First-principles data

With PBE, we obtain for lutetium copper sulfide (LuCuS₂) (Pnma) a density of 6.27 g/cm³, an energy above competing phases of 6 meV/atom and a cohesive energy of 4.79 eV/atom.